the gas-phase dissociative electron attachment e⁻ + SiCl3(O2CH) → SiCl2(O2CH)⁻ + Cl by CCSD(T)//ωB97X-D3(BJ) (remark: not checked against measurements) => 0 K thermochemical limit for the reaction 1.75 eV
the gas-phase dissociative ionization e⁻ + RuOF2 → RuOF⁺ + F + 2 e⁻ by ωB97M-V//ωB97X-D3(BJ) (remark: not checked against measurements) => 0 K thermochemical limit for the reaction 13.25 eV
gas-phase dissociative ionization e⁻ + SnH2(NMe2) → SnH(NMe2)⁺ + H + 2 e⁻ by B2GP-PLYP-D3(BJ)//ωB97X-D3(BJ) (remark: not checked against measurements) => 0 K thermochemical limit for the reaction 9.12 eV
gas-phase dissociative electron attachment e⁻ + ZrCp(OH)3 → Zr(OH)3⁻ + Cp by PBE0-D3(BJ)//ωB97X-D3(BJ) (remark: not checked against measurements) => 0 K thermochemical limit for the reaction 3.64 eV
the gas-phase ion-pair formation e⁻ + InCl2(NiPr2) → InCl(NiPr2)⁺ + Cl⁻ + e⁻ by r²SCAN-D4//ωB97X-D3(BJ) (remark: not checked against measurements) => 0 K thermochemical limit for the reaction 6.82 eV
gas-phase dissociative attachment (e + Mo(PF₃)₄ → PF₃⁻ + Mo(PF₃)₃) by PBE0-D3(BJ)//ωB97X-D3(BJ) (remark: not checked against measurements) => 0 K thermochemical limit for the reaction 1.79 eV
BiS(g) + e⁻ → Bi⁻(g) + S(g) by ωB97M-V//ωB97X-D3(BJ) (remark: not checked against measurements) => 0 K thermochemical limit for the reaction 2.15 eV
gas-phase ion-pair formation e⁻ + ZnMeCl → ZnMe⁺ + Cl⁻ + e⁻ by r²SCAN-D4//ωB97X-D3(BJ) (remark: not checked against measurements) => 0 K thermochemical limit for the reaction 8.53 eV
I⁻ + Co(CO)⁺ ion-pair channel of gas-phase CoI(CO) under electron impact by CCSD(T)//ωB97X-D3(BJ) (remark: not checked against measurements) => 0 K thermochemical limit for the reaction 7.41 eV
gas-phase ion-pair formation e⁻ + SiMe3Br → SiMe3⁺ + Br⁻ + e⁻ by B2GP-PLYP-D3(BJ)//ωB97X-D3(BJ) (remark: not checked against measurements) => 0 K thermochemical limit for the reaction 7.22 eV
gas-phase electron-impact dissociative ionization SiH₂I₂ + e⁻ → H⁺ + SiHI₂ + 2e⁻ by CCSD(T)//ωB97X-D3(BJ) (remark: not checked against measurements) => 0 K thermochemical limit for the reaction 17.29 eV
gas-phase dipolar dissociation e⁻ + Ir(SiH₃) → SiH₃⁺ + Ir⁻ + e⁻ by B2GP-PLYP-D3(BJ)//ωB97X-D3(BJ) (remark: not checked against measurements) => 0 K thermochemical limit for the reaction 9.65 eV